Calculated properties

formula & space group & method & result \\
\hline
Ag5Al3 & Fmm2 & DFT (r2SCAN) & interband imaginary permittivity ε″ at 0.5 eV 83; interband imaginary permittivity ε″ at 0.75 eV 47; interband imaginary permittivity ε″ at 1 eV 37; interband imaginary permittivity ε″ at 1.25 eV 29; interband imaginary permittivity ε″ at 1.5 eV 26; interband imaginary permittivity ε″ at 2 eV 16 \\
IrNi$_4$Ca & Cmmm & DFT (r2SCAN) & cell volume per atom 14 Å³/atom \\